DFT results

With transition-state theory on HSE06-D3(BJ)//r2SCAN+rVV10, we obtain for the etch step CCl4(g) → CCl3 (on 1 Sr) + Cl (on 2 Sr), where the CCl3 is held only through its Cl, with no bond from its C to the surface (CCl4 breaking its C-Cl bond) on bare SrO-terminated tetragonal SrTiO3(001) (1.21 nm² surface cell) (remark: not checked against measurements; a structure isn't fully relaxed; the path was followed in a higher electronic state) a log10 of the pseudo-first-order rate constant in s⁻¹ per free site, from the gas at 1 Torr and 250 °C of -4.0, a log10 of the pseudo-first-order rate constant in s⁻¹ per free site, from the gas at 1 Torr and 600 °C of -1.2, a log10 of the surface reaction rate constant in s⁻¹ at 25 °C, from the adsorbed state of -10.6, a log10 of the surface reaction rate constant in s⁻¹ at 250 °C, from the adsorbed state of -0.3 and a log10 of the surface reaction rate constant in s⁻¹ at 600 °C, from the adsorbed state of 5.2.

Calculations on the reaction Al(CH3CH(CH2)CH3)2(acac)* → Al(CH3CH(CH2)CH3)2* + acac* on Al-terminated NiAl(100) (acac: acetylacetonate) with rev-vdW-DF2 (remark: this method missed its lab check; only an estimate, as no saddle converged) yield an activation energy from the adsorbed reactant of 1.05 eV and an apparent activation barrier, referenced to the gas-phase reactant of -2.38 eV.

Calculations on an ordered monolayer of the thiol C11H22S (R-SH → RS* + ½ H2, R = undec-10-enyl) on bare Ta(110) (5.21 molecules per nm², 2 per cell) with rev-vdW-DF2 (remark: this kind of calculation missed its lab check; such changes were mostly too negative) yield a work function difference (coated minus uncoated) of -2.22 eV.

With RPBE//rev-vdW-DF2, we obtain for the dissociation of adsorbed SiCl3CH3 into adsorbed SiCl2CH3 and Cl on the Si/Ti-terminated Ti5Si3(0001) surface (remark: the program warned about an electronic state; no saddle was found on the path) a barrier along the proposed path, relative to the gas-phase reactant of 0.14 eV.

Calculations on Co diffusion via vacancies in RhAl (Pm-3m) (replacing rhodium, with a rhodium-site vacancy as its partner) with r²SCAN (remark: this method missed its lab check; an upper bound) yield a diffusion activation energy at constant vacancy concentration of 3.62 eV.

Calculations on SiHI2 adsorbed on Ni-terminated δ-Ni2Si(100) (axes b < a < c) precovered with 2.9 PF3 per nm² (1.05 nm² cell) with rev-vdW-DF2 (remark: the layer rearranges into a higher form than its reference, and a lower one may exist) yield a net atoms-in-molecules (AIM) charge of the adsorbate of 0.23 e, a ΔWF on adsorption of -0.34 eV and a harmonic ν_max of the adsorbate of 2112 cm-1.

Calculations on Mg-site Ag (Ag_Mg) in periclase (MgO) (charge +1, spin 1, about Oh symmetry, nucleus: Ag with 6 O at 2.15 Å, part of the defect and with the most spin) with DD-PBE0 on HSE06 geometries yield a net unpaired spin inside the atomic Voronoi polyhedron of 0.811 electrons.

Calculations on the reaction CH3OH* → CH3* + OH* on Ir(111) precovered with 1.9 hfac per nm² (1.61 nm² cell, hfac: hexafluoroacetylacetonate) with r2SCAN+rVV10//rev-vdW-DF2 (remark: the same calculation in rev-vdW-DF2 missed its lab check on clean surfaces' barriers) yield an activation energy from the adsorbed reactant of 2.27 eV and an apparent activation barrier, referenced to the gas-phase reactant of 1.04 eV.

With HSE06, we obtain for Au on Si's site in zinc-blende SiGe (F-43m) (an ordered alloy, charge +1, spin 1, about C1 symmetry) (remark: the ground state is unsure) a summed spin population Σρ(Au) of 0.33 electrons, a summed spin population Σρ(Ge) of 1.16 electrons and a summed spin population Σρ(Si) of 0.52 electrons.

With HSE06, we obtain for Zr-site Au (Au_Zr) in monoclinic ZrO2 (overall spin moment 0 μB when the defect charge is +1, 1 μB when it is 0) (remark: one charge is never the lowest (negative U); such values missed their lab check) an E(q = 0, R_eq of q = +1) − E(q = 0, R_eq of q = 0) of 2.63 eV.

With rev-vdW-DF2//r2SCAN+rVV10, we obtain for the ligand transfer F* + SOCl2 → Cl* + SOFCl, which hands Cl to a top Al atom (originally bonded to 4 F and 2 O) on amorphous AlOF (1.39 nm² cell) (remark: r2SCAN+rVV10 missed its lab check on barriers; a higher saddle may lie on the way; a lower path may exist; includes a rearrangement after desorption; one site of one small amorphous model; the barrier may be largely the molecule's release from another site; the starting site has a lower form) a max_(i<j) (E_j − E_i) along the reaction path, including desorption of 1.28 eV.

With RPBE//rev-vdW-DF2, we obtain for the reaction TiCl4* → TiCl3* + Cl* on Si-terminated C54-TiSi2(111) precovered with 8.8 CH3 per nm² (1.36 nm² cell) (remark: the surface itself rearranges; an adsorbed state may be short-lived; may include a further rebuilding of the surface) an activation energy from the adsorbed reactant of 2.52 eV.

Calculations on an interstitial Cu atom (Cu_i) in rhombohedral LaAlO3 (chemical potentials referenced to the elemental phases) with HSE06 (remark: a lower state may be missing; not checked against measurements) yield a formation energy (E_F = E_g/2) of 5.35 eV, an equilibrium charge state for a mid-gap Fermi level of 1 e, an energy of formation for net charge +3 with the electron chemical potential at the VBM of -0.26 eV, an energy of formation for net charge +2 with the electron chemical potential at the VBM of 0.33 eV, an energy of formation for net charge +1 with the electron chemical potential at the VBM of 2.61 eV and an energy of formation for net charge 0 with the electron chemical potential at the VBM of 7.72 eV.

With harmonic transition-state theory on rev-vdW-DF2, we obtain for the reaction Ru(CH2CHCHCH2)(PhEt)* + O* → Ru(CH2CHCHCH)(PhEt)* + OH* on Ru(10-15) (PhEt: ethylbenzene) (remark: this method missed its lab check on barriers; an adsorbate's ring lies on the surface, and has nearly left its metal; a lower path, on which other bonds change too, may exist; a much lower path may exist; further bonds break past the saddle) a log10 of the reverse rate coefficient in s⁻¹ per surface site at 300 °C, for unit coverages of the reacting species of -14.6.

With HSE06 on r2SCAN geometries, we obtain for a Zn atom (bonded to 4 O; 2.97 Å from the defect) at an O vacancy with one H 2.8 Å away (charge -1; as H on metal; the missing O was bonded to 2 In and 1 Zn; the metals nearest to the vacant site are In at 1.8 Å, Zn at 1.9 Å, In at 2.5 Å, Zn at 2.7 Å and In at 3.6 Å) in amorphous In-Zn-O with In:Zn = 5:1 (remark: such values missed their lab check; a learned potential made the glass; it may ionize in a larger cell; metals trap two of the electrons, and in HSE06 such forms are almost never as stable as charge +1) a nuclear quadrupole coupling constant C_Q of ⁶⁷Zn of 19.0 MHz.

Calculations on the surface reaction Al(CH3)2Cl2* → Al(CH3)2Cl* + Cl* on aluminum-terminated D023-ZrAl3(110) with r2SCAN+rVV10//rev-vdW-DF2 (remark: the same calculation in rev-vdW-DF2 missed its lab check) yield an activation energy from the adsorbed reactant of 0.54 eV.

Calculations on La-site Si (Si_La) in hexagonal La2O3 (P-3m1) (net spin moment: 1 μB for charge 0, 0 μB for charge -1, metastable defect configuration for charge -1) with HSE06 (remark: one charge is never the lowest (negative U); depends on the cell's size) yield a ΔQ (0/-1) of 2.45 amu^½ Å and a largest atom displacement on changing charge state, 0/-1 of 0.08 angstrom.

Calculations on a surface O atom (bonded to Hf, and to Si of the adsorbate; accepting an H bond from O; level with the adsorbate-free surface's top heavy atom) beside the adsorbed product of the step O-H* + SiH3(NSi2H6) → O-SiH3* + disilazane on hydroxylated m-HfO2(-111) with terminal and bridging OH coverages of 2.3 and 2.3 nm⁻² (areal coverage of 0.76 per square nanometer) with r2SCAN on r2SCAN+rVV10 geometries (remark: the product may have lower forms) yield a ground-state QTAIM charge of O of -1.46 e and a QTAIM charge of O in the presence of the core hole, including the hole's charge of -0.84 e.

With rev-vdW-DF2, we obtain for the reaction cyclo[CCCHCHCH]* → CHCHCHCC* on Hf/N-terminated HfN(100) (remark: the saddle has no imaginary mode on a rigid slab; the barrier may be too low, as DFT didn't follow the whole path) a breaking C–C bond length in the transition state of 2.54 angstrom, a Q_ads^TS (Bader, net) of -1.81 e and a ΔZPE‡ (forward) of -0.12 eV.

Calculations on the homogeneous gas-phase silylation step SiBr4 + Si2Cl6 → SiBr3SiCl3 + SiBrCl3 with ωB97X-D3(BJ) yield a Δ‡S at 298 K and 1 bar (singlet PES, referenced to separated reactants) of -180.8 J/(mol K) and a zero-point vibrational energy contribution to the enthalpy of activation from separated reactants along the singlet path of 0.0 kJ mol⁻¹.

With r²SCAN, we obtain for an O vacancy with added H near the interface of SiO2 on Si0.75Ge0.25(001) strained to Si (0.4 Å into the amorphous SiO2 from interface 1) (remark: one site in one model; its depth differs with its charge; not checked against measurements) a H binding energy (positive if bound) relative to interstitial H 5.4 Å into amorphous SiO2, Fermi level at mid-gap of Si0.75Ge0.25 of 1.14 eV and a H passivation (binding) energy vs. interstitial H at 5.4 Å depth in amorphous SiO2, E_C − E_F = 0 in Si0.75Ge0.25, positive if bound of 0.85 eV.

Calculations on a bilayer of α-In2Se3-type Al2Se3 (fourfold side down) on α-In2Se3-type Al2Se3 (fourfold side up) midway between AcBbA BcCaB and AcBbA CaAbC stacking (stacking sequence read from the bottom up, capital letters denote anions) with rev-vdW-DF2 (remark: not checked against measurements; sensitive to the choice of valence shells) yield a bilayer energy minus that of the AcBbA BcCaB stacking order of 14.13 meV per unit cell and a d_int (distance between the layers' facing atomic planes) of 3.396 angstrom.

With ωB97M-V//ωB97X-D3(BJ), we obtain for gaseous YCp2H (name: bis(cyclopentadienyl)hydridoyttrium) a H 1s weight in the hole orbital created by vertical ionization of 68 %, an Y 4d weight in the hole orbital created by vertical ionization of 14 %, an Y 5s weight in the hole orbital created by vertical ionization of 10 %, a C 2p weight in the hole orbital created by vertical ionization of 4 % and a r_rms (ionized orbital, vertical ionization) of 1.4 angstrom.

With DD-PBE0 on HSE06 geometries, we obtain for the Hf–Zr complex (Hf_Al–Zr_Al) in wurtzite AlN (P6_3mc) (charge +1, spin 1/2, about C1 symmetry, nucleus: Al with 4 N at 1.87 to 1.91 Å, 3.09 Å from the atom with the most spin) (remark: the isotropic part lacks core polarization) an isotropic ²⁷Al HFCC of -5.94 MHz and a ²⁷Al anisotropic hyperfine constant b (A∥ = a + 2b) of 3.37 MHz.

Calculations on the B–vacancy complex (B_C–Vac_Si) in 4H-SiC (P6_3mc) (Si_h–C_k site pair, total magnetization 2 μ_B (q = -1) and 1 μ_B (q = -2)) with HISS + one-dimensional multiphonon theory with HSE06 coupling (remark: the same atoms are lower as another defect; from an extrapolated curve; such values missed their lab check badly, and real capture can be far faster) yield a direct MPE electron capture cross section at 300 K (initial charge -1) of 1.2e-18 cm².

With PBEsol, we obtain for the band of the bend of OH bonded to two Al (the 3rd highest in wavenumber of 3 such; one mode per cell) at the reacting site before the step O-H* + Si(nPr)Cl3 → O-Si(nPr)Cl2* + HCl on hydroxylated (0001) surface of α-Al2O3 at a bridging OH coverage of 15.3 nm⁻² (cell area 1.4 nm²) (remark: not checked against measurements; less sure, as it couples to atoms that were held) an out-of-plane IR intensity per cell of 7.6 km/mol.

Calculations on the S–H complex (S_C–H_i) in diamond (C) (charge 0, spin 1/2, about Cs symmetry, nucleus: C with 4 C at 1.53 to 1.56 Å, 3.06 Å from the atom with the most spin, mean of 2 alike) with HSE06 yield an isotropic HFCC for ¹³C of 36.6 MHz, an anisotropic ¹³C HFC A_aniso (A∥ = A_iso + 2A_aniso) of 0.77 MHz, a net unpaired spin inside the atomic Voronoi polyhedron of 0.009 electrons, a site-projected net spin of s character (PAW sphere) of 0.005 electrons and a N_p↑ − N_p↓ in the atom's PAW sphere of 0.003 electrons.

With LC-ωPBE-D3(BJ)/SMD//B3LYP-D4 with no outer waters, we obtain for the aqueous equilibrium [Hf(HPO4)(H2O)6]²⁺ + H3PO4 ⇌ [Hf(H2PO4)2(H2O)6]²⁺ (ligand, in any protonation state: phosphate) (remark: not checked against measurements, and ωB97M-V/SMD's mean absolute error on binding constants is 9.3 log units) a logarithm of the equilibrium constant (log_10 K) at 25 °C of 7.3.

With PBEsol ΔSCF on HSE06 geometries, we obtain for an O atom (bonded to 3 Hf at 2.03 to 2.12 Å; 2.8 Å from the defect's centre; 5.8 Å into the amorphous HfO2 from the other interface) at interstitial H (charge -1; 4.2 Å into the amorphous HfO2 from the interface) in a stack of amorphous HfO2 film on amorphous Al2O3 (remark: atoms' shifts narrowly missed their lab check; one small model of the interface; includes a wider rearrangement of the stack) a ΔE_B(O 1s) relative to the same atom in the defect-free system of -0.12 eV, a contribution of initial-state effects to the oxygen 1s XPS shift compared with the same atom without the defect of -0.07 eV and a final-state term of ΔE_B(O 1s) relative to the same atom in the defect-free model of -0.05 eV.

With HSE06, we obtain for Sb-site Hf (Hf_Sb) in stibnite Sb2S3 (Wyckoff 4c, CN = 5 (S), d_avg = 2.70 Å) a nearest-neighbour Hf–S distance, charge state +1 of 2.48 angstrom, an off-center distance of the Hf dopant, charge state +1 of 0.13 angstrom, a nearest-neighbour Hf–S distance, charge state -1 of 2.59 angstrom and an off-center distance of the Hf dopant, charge state -1 of 0.32 angstrom.

With r2SCAN on r2SCAN+rVV10 geometries, we obtain for a substrate-free ultrathin film of anatase-type TiO2 (parent space group I41/amd, (101) orientation, 6 cation layers) (2x1 cell, bare film, Ga-doped at 2 Ti sites with 1 O vacancy, cell area 39 Å², dopants in the 2nd cation layer) (remark: not checked against measurements) a solution energy (taking up β-Ga2O3 and giving off rutile TiO2) of 0.920 eV per Ga and a change in vacuum-level offset upon doping (face nearer the dopants minus far face) of -0.08 eV.

Calculations on near-interface H interstitial in the o-Hf0.5Zr0.5O2(100)/a-SiO2 stack (2.3 Å into orthorhombic Hf0.5Zr0.5O2 from interface 1, bonded to 1 O in charge state +1 and to 1 Si in charge state -1) with HISS (remark: one site in one model; its depth differs with its charge; the same calculation in HSE06 missed its lab check) yield a defect charge transition energy (+1/-1) above the valence band edge of orthorhombic Hf0.5Zr0.5O2 of 4.14 eV.